{"formula": "PtNiGe2", "sg": "Pmn21", "case": "(100) surface, 5.4 Å film", "xc": "PBEsol", "surface energy [J/m²]": 1.50}
{"formula": "C54 titanium digermanide", "sg": "Fddd, No. 70", "case": "(100)-oriented surface, film thickness 7.4 Å", "xc": "PET-OMat-S (machine-learned potential)", "surface energy [J/m²]": 1.46}
{"formula": "Ti2PtPdSi2", "sg": "Pmn21, No. 31", "case": "(100)-oriented surface, film thickness 3.8 Å", "xc": "PBE", "surface energy [J/m²]": 1.98}
{"formula": "Sr-122 (SrFe2As2)", "sg": "I4/mmm, No. 139", "case": "(101)-oriented surface, film thickness 11.1 Å", "xc": "PBE", "remark": "doubtful: it includes the strain energy of another functional's geometry", "surface energy [J/m²]": 1.24}
{"formula": "Ga5P2As2Sb", "sg": "R3m, No. 160", "case": "(11-20)-oriented surface, film thickness 8.1 Å", "xc": "PBE", "surface energy [J/m²]": 0.50}
{"formula": "corundum-type titanium(III) oxide", "sg": "R-3c, No. 167", "case": "(0001)-oriented surface, film thickness 6.9 Å", "xc": "PBEsol", "surface energy [J/m²]": 1.84}
{"formula": "ordered MnSi0.5Ge0.5", "sg": "P21, No. 4", "case": "(001)-oriented surface, film thickness 13.8 Å", "xc": "PBE", "surface energy [J/m²]": 1.80}
{"formula": "ordered MgSe0.75Te0.25", "sg": "Cm, No. 8", "case": "(010)-oriented surface, film thickness 6.4 Å", "xc": "SevenNet-l3i5+D3(BJ) (machine-learned potential)", "surface energy [J/m²]": 0.63}